Calculated properties

HISS+SOC run on Mg2SeI2 (P-3m1), ultrathin sheet, N = 3 layers finished: electron affinity = 3.2 eV
DFT (r2SCAN) run on CaBaN4 (C2), substitutional O impurity at the N site (site 2 of 2), 1 out of 16 finished: density of states within about 0.4 eV of the Fermi level = 0.478 states/eV per atom
SG4 run on In6GaN7 (R-3) finished: calculated gap between filled and empty levels = 0.149 eV
BEEF-vdW run on L12 Pt3Ag (Pm-3m), Ir substituting for Pt, 1 in 24 (remark: doubtful: it includes the strain energy of another functional's geometry) finished: substitution energy = 0.7 eV
DFT (r2SCAN) run on Ca2RbKAs2 (P4mm) finished: onset of strong absorption (10 per μm) = 2.557 eV, reflectance at 589 nm = 24.07 %, refractive index at 589 nm = 2.925, extinction coefficient at 589 nm = 0.054, refractive index at 193 nm = 0.820, extinction coefficient at 193 nm = 1.189
PET-OMat-S+D3(BJ) (machine-learned potential) run on ZrSHBr (R3m), sheet, 1 layer finished: energy of formation = -1.3 eV per atom
r2SCAN+SOC run on PdRuSc2(110) slab (P4/mmm), 9.1 Å thick finished: density of states within about 0.2 eV of the Fermi level = 0.624 states/eV per atom
DFT-PBEsol run on Au4Mn3 (I4/mmm) (remark: not the ground state) finished: density of states within about 0.2 eV of the Fermi level = 0.597 states/eV per atom, spin polarisation near the Fermi level = -41.78 %, shear modulus (Hill average) = 35.72 GPa, Young's modulus (Hill average) = 98.21 GPa, elastic constant C11 = 128.3 GPa, elastic constant C12 = 122.1 GPa
r2SCAN+D3(BJ) run on Sb6S3Se2Te4 (Cm), ultrathin sheet, N = 2 layers (remark: doubtful) finished: ionization potential = 5.0 eV
DFT-PBEsol run on La6SnO12 (R-3), neutral La vacancy, 38-atom cell finished: mean outward shift of the defect site's first shell of neighbours = 0.343 Å, largest shift of a host atom = 0.559 Å
r2SCAN-L run on Ni3Rh (P63/mmc) finished: net moment = 0.8 μB per atom
MS-B86bl run on ScIn2N3 (Immm), neutral In vacancy, 30-atom cell, from the pure elements (remark: doubtful: it includes the strain energy of another functional's geometry) finished: defect formation energy = 4.1 eV
MACE-MPA-0 (machine-learned potential) run on MnFe2Pd3Ni3 (R32) finished: shear modulus (Hill average) = 60.17 GPa, Young's modulus (Hill average) = 159.4 GPa, highest zone-centre vibration of the computed cell = 252.8 cm⁻¹, energy of mixing from FePdNi and MnPdNi in the P-6m2 structure = 3.461 meV/atom, Poisson's ratio (Hill average) = 0.325, longitudinal speed of sound in a polycrystal = 5.032 km/s
DFT-PBEsol run on AlCoIrV(110) slab (F-43m), 8.3 Å thick finished: mean distance to the nearest neighbour = 2.444 Å, distance between the film's outermost nuclei = 6.568 Å, shortest distance between two atoms = 2.318 Å
r2SCAN+SOC run on Al3Cu2 (P-3m1), substitutional Hf impurity at the Cu site, 1 out of 12 (remark: doubtful) finished: substitution energy = 2.0 eV
r2SCAN+D3(BJ)-ATM run on CaAu2AgZn2 (P-3m1), Ga substituting for Zn, 1 in 12 finished: density of states within about 0.4 eV of the Fermi level = 0.341 states/eV per atom
hybrid DFT (HSE06) run on CaCs2Se2 (C2/c), substitutional P impurity at the Se site, 1 out of 12 finished: lattice constant a = 10.92 Å, lattice constant b = 14.34 Å, lattice constant c = 7.375 Å, mean distance from the doped site to its 2 nearest neighbours = 2.879 Å, change in volume per atom = 0.068 %
DFT (r2SCAN) run on Al4NiCo2Ru (C2), substitutional Ir impurity at the Ru site, 1 out of 4 finished: lattice constant a = 5.758 Å, lattice constant b = 11.35 Å, lattice constant c = 2.940 Å
MS-PBEl run on Rh3Cr2 (I4/mmm), neutral interstitial O, periodic cell with 25 atoms finished: density of states within about 0.4 eV of the Fermi level = 0.893 states/eV per atom
rVV10 run on MgV2Cl6 (C2/m) (remark: not the ground state) finished: bulk modulus = 28 GPa
hybrid DFT (HSE06) run on AlSr2O4 (I4/mmm) finished: calculated band gap = 0.0 eV
DFT (r2SCAN) run on CaYNi2As2 (P-3m1), neutral Ca vacancy, 24-atom cell finished: mean outward shift of the defect site's first shell of neighbours = -0.011 Å, largest shift of a host atom = 0.031 Å
r2SCAN+SOC run on Ag10LaSr (Pmmm), substitutional Au impurity at the Ag site (site 2 of 5), 1 out of 20 (remark: doubtful: it includes the strain energy of another functional's geometry) finished: substitution energy = -0.5 eV
DFT (r2SCAN) run on HfTiO4 (hafnium titanate) (P2/c) (remark: doubtful: the cells may differ in a second way, such as a distortion that only some of them made, so their differences needn't come from the stated change) finished: mean electron mass = 4.58 electron masses